Calculated properties

[B3LYP-D4/C-PCM] the aqueous cleavage of the Si-O bond of Si(OH)2F-OSi(OH)3 (a cluster model of SiO2) by HF2⁻, 6 further explicit waters, etchant at 1 mol/L, associative path (remark: this method missed its lab check): Gibbs energy rise at 25 °C (between the two points that set ωB97M-V's barrier) = 56.1 kJ/mol